DFT results

monoclinic (P21/c) Hf0.5Zr0.5O2 with Be on 3.12% of the cation sites and compensating vacancies on 1.56% of the O sites (clamped to the polar phase's (111) plane at +2% biaxial strain, in its own lowest orientation, one quasi-random Zr16Hf15BeO63 cell) was studied in r²SCAN+rVV10, where its effective coordination number of O equals 3.2 and its mean bond length of O equals 2.100 Å.